Computed values

Formula & Case & Functional & Remark & (-1/-2) charge transition level above the VBM of GaAs [eV] & (-2/-3) charge transition level above the VBM of GaAs [eV] \\
\hline
near-interfacial As vacancy in the Al2O3/GaAs(001) heterostructure (Ga-terminated substrate) & depth 4.7 Å into GaAs from interface 1 (top cation-terminated GaAs(001)/Al2O3 interface), bonded to 4 Ga & HISS & one site in one model; a metastable level in HSE06; the defect moves or rebonds away from this site; the same calculation in HSE06 missed its lab check & 1.30 & 0.73 \\